Simulation summary

Q: What does PBEsol+DMFT give for Nb3Bi (space group Pm-3n)?
A: The long-time d-shell moment in the paramagnet (maximum over sites) is 0.059 μ_B, the highest instantaneous on-site magnetic moment of the d electrons is 1.744 μ_B and the m*/m_band is 1.114.

Q: What does PBEsol+DMFT give for ZrVRu2 (space group P4/mmm)?
A: The long-time d-shell moment in the paramagnet (maximum over sites) is 0.737 μ_B, the highest instantaneous on-site magnetic moment of the d electrons is 2.010 μ_B and the m*/m_band is 1.515.